DFT results

## amorphous HfSiO4, reaction Si-O + H2O → Si-OH + H-O of one molecule with one Si-O bond, at one 1.61 Å bond picked as typical, with the attacked Si bonded to 4 O, and the leaving O to 1 Si and 2 Hf at angles of 96° and 159° to the bond
PBE0-D3(BJ) on r2SCAN+rVV10 geometries results
remark: barely checked against measurements; a learned potential made the glass; other bonds change too; probably about 0.2 eV too low, to judge by coupled cluster on molecules; the search is unsure in glasses with a metal; includes the molecule's move from another atom, where it may react more easily; the attacked bond doesn't fully break
activation energy relative to the molecule's lowest-energy state next to the bond: 1.11 eV

## a-Al2O3 with a surface OH coverage of 7.2 per nm², reaction CoCp(CO)2 → Co(CO)2* + C5H5* (CoCp(CO)2 = dicarbonyl(cyclopentadienyl)cobalt), 1.11 nm² slab cell, gas phase at 10 Pa
transition-state theory on rev-vdW-DF2//r2SCAN+rVV10 results
remark: this method missed its lab check on sticking probabilities; a higher saddle may lie on the way; includes a surface proton's move; one patch of a glass that a learned potential made; other bonds change too; the saddle covers only part of the step; the slab has a lower form; with estimated vibrations
log10(k/s⁻¹) from the adsorbed state at 250 °C: -8.7